Pb7S5SeTe in R3m, #160 / DFT-LDA / formation energy per atom: -0.56 eV/atom
AuIn2 in I4/mcm, #140 / TM / formation energy per atom: -0.16 eV/atom [expt.: AuIn2 (Fm-3m): formation enthalpy = -18 kcal/mol (298.15 K)]